Computed values

* low-density amorphous InGaZnO4 (5.53 g/cm³), Zn atom (bonded to 4 O; 3.45 Å from the defect) at interstitial H (charge -1; as H on metal; nearest metals In at 1.9 Å, In at 2.0 Å, Zn at 2.2 Å, Ga at 3.2 Å and Zn at 3.3 Å): DFT (r2SCAN) (remark: not checked against measurements; a learned potential made the glass; usually not the lowest form at this charge; without the cell's charged background, about 0.2 eV higher per unit of positive charge; with the core hole its sign may differ) initial-state ΔBE(Zn 1s) vs. the Zn mean in the defect-free film 0.02 eV, initial-state Zn 1s core-level shift (CLS) from the same atom's binding energy in the pristine structure -0.06 eV